Simulation summary

When Te_{Br} in SiPBr (No. 46) (1 in every 10 substituted) is calculated with PBE+D3(BJ), the lattice constant a is 5.786 Å, the cell length b is 4.795 Å, the length of lattice vector c is 11.36 Å, the average bond length at the dopant site (2 nearest neighbors) is 2.583 Å and the per-atom volume change ΔV/V_0 is -0.691 %.

When neutral S_{i} in ZnCd2SSe2 (No. 119) (periodic cell with 30 atoms) is calculated with DFT (r2SCAN), the max. displacement of host atoms is 1.183 Å.

We ran DFT (PBE) on ordered ZrSi1.25Ge0.75 (No. 8) (remark: doubtful: it includes the strain energy of another functional's geometry) and found that its alloy formation enthalpy from the Cmcm parent compounds ZrGe2 and ZrSi2 is 13.92 meV/atom.

We ran WC on a 2D slab of ordered Hf0.5Zr0.5Se2 (No. 12) (1 layer thick) and found that its ionization energy is 5.51 eV.